Simulation summary

At the r2SCAN with half a core hole level, an O atom (of a hydroxyl; neighbours Zn at 1.93 Å (which has 4 O), In at 2.08 Å (6 O); H at 0.986 Å; 0.99 Å from the defect) at interstitial H (charge +1; as a hydroxyl; nearest metals Zn at 2.5 Å, In at 2.6 Å, Ga at 3.0 Å, In at 3.0 Å and In at 3.2 Å) in amorphous InGaZnO4 (remark: such values missed their lab check; a learned potential made the glass; includes a lasting rearrangement of the glass) shows a shift of the onset of the O K-edge absorption (relative to the same atom without the defect) of 1.61 eV and a shift of the centroid of the O K-edge absorption (relative to the same atom without the defect) of 1.51 eV.
According to r2SCAN+rVV10//rev-vdW-DF2, cyclic surface species [CH2CH2CH2CH2CHCH] on the Si termination of Mo3Si(110) (remark: the same calculation in rev-vdW-DF2 missed its lab check on binding energies) has a harmonic free energy of adsorption at 10 Pa (200 °C) of 0.53 eV, a harmonic free energy of adsorption at 10 Pa (300 °C) of 0.77 eV and a harmonic free energy of adsorption at 10 Pa (400 °C) of 1.01 eV.
According to HSE06 on r2SCAN+rVV10 geometries, a free-standing (011) slab of polar orthorhombic (Pca21) Hf0.5Zr0.5O2 with 4 cation layers (Ps along c, interleaved Hf and Zr atomic layers, nothing adsorbed) (remark: not checked against measurements) has an energy of the crystal that it was cut from relative to the bulk monoclinic (P21/c) phase of 66.5 meV per cation.
According to PBEsol (partly with r2SCAN force constants) + T-matrix and Boltzmann transport, an As-on-Mg substitution in B1 MgO (N_defect = 1e20 cm^-3, charge state +1, free-carrier scattering omitted) (remark: the same calculation in r2SCAN missed its lab check on dopants that give free carriers; the defect's scattering is probably a little low) has a reduction of the lattice thermal conductivity at 300 K of 21 % and an added thermal resistivity at 300 K of 5.0 m K/kW.
At the rev-vdW-DF2 level, the elementary step HfCl3* → HfCl2* + Cl* on the Si-terminated (210) surface of HfSi (cell with b < c < a) (remark: this method missed its lab check) shows an activation barrier from the adsorbed reactant of 0.81 eV.
According to r2SCAN, a Sn-on-Al substitution in YAG (Al5Y3O12) (site 16a, first coordination shell 6 × O, average site–O distance 1.92 Å) (remark: this charge state isn't settled) has a distance from the Sn atom to its nearest neighbour, O (charge 0) of 2.17 Å, a displacement of the Sn atom from the lattice site (charge 0) of 0.00 Å, a distance from the Sn atom to its nearest neighbour, O (charge -1) of 2.31 Å and a displacement of the Sn atom from the lattice site (charge -1) of 0.02 Å.
According to r2SCAN, interstitial F in 4H-SiC (most favourable atomic arrangement for each defect charge) (remark: not checked against measurements) has a transition level above valence band (+1/-1) of 0.51 eV, a pressure coefficient of the transition level's height above the valence band (+1/-1) of -4 meV/GPa and a pressure coefficient of the transition level's depth below the conduction band (+1/-1) of 6 meV/GPa.
At the collision theory for hard spheres 5 Å across level, the metathesis reaction AlH(CH3)2 + Al(C2H5)3 → AlH(C2H5)(CH3) + Al(C2H5)2(CH3) in the gas phase (remark: not checked against measurements; no saddle was found, and the real rate may be far lower) shows a log10 of an upper bound on the rate constant in cm³ molecule⁻¹ s⁻¹ (100 °C, high-pressure limit) of -9.5, a log10 of an upper bound on the rate constant in cm³ molecule⁻¹ s⁻¹ (200 °C, high-pressure limit) of -9.4, a log10 of an upper bound on the rate constant in cm³ molecule⁻¹ s⁻¹ (300 °C, high-pressure limit) of -9.4 and a log10 of an upper bound on the rate constant in cm³ molecule⁻¹ s⁻¹ (400 °C, high-pressure limit) of -9.4.